formula  space group  method  lowest optical phonon at the zone centre (negative if imaginary) [cm⁻¹]  mean lattice thermal conductivity at 300 K [W/(m K)]  lattice thermal conductivity across the c axis at 300 K [W/(m K)]  lattice thermal conductivity along the c axis at 300 K [W/(m K)]  mean lattice thermal conductivity at 300 K with a single isotope of each element [W/(m K)]
Cd2Hg2ZnS5 (cadmium mercury zinc sulfide)  R3m  PET-OMat-S (machine-learned potential)  22.58  1.577  1.858  1.016  1.596